Calculated properties

Q: What does DFT (r2SCAN) give for NbMo5Ir2 (P-4m2)?
A: The DOS within ~0.2 eV of EF is 1.059 states/eV per atom.

Q: What does DFT-PBEsol give for TiIr₂Ge (Fm-3m, cubic)?
A: The DOS within ~0.2 eV of EF is 1.657 states/eV per atom and the mean Fermi speed is 2.032 10⁵ m/s.

Q: What does MACE-MPA-0 (machine-learned potential) give for Mg₄SnSe₅ (R-3m, rhombohedral)?
A: The bulk elastic modulus is 58 GPa.

Q: What does DFT (r2SCAN) give for Hg₂Mg₅S₄Se₃ (R3m, rhombohedral)?
A: The effective mass of electrons is 0.19 mₑ.

Q: What does hybrid DFT (HSE06) give for Pt₇Pd₂ (P-62m, hexagonal)?
A: The computed band gap is 0.00 eV.

Q: What does r²SCAN+D3(BJ) give for C₄H₈N₂OS (P2₁/c, monoclinic) (under 2 GPa pressure) (remark: without LO-TO splitting)?
A: The highest-frequency Γ mode without LO–TO splitting is 3541 1/cm.

Task: estimate the DFT (LDA) result for C₁₀H₁₀O₄Se₂ (P-1, triclinic) (remark: doubtful: it includes the strain energy of another functional's geometry).
Answer: formation enthalpy -0.38 eV atom⁻¹

Task: estimate the DFT-PBEsol result for W₂Mo₂Ni (P1, triclinic) (remark: doubtful: it relaxed to a cell whose proportions differ from the given one's by over 8%).
Answer: DOS within ~0.2 eV of EF 1.038 states/eV per atom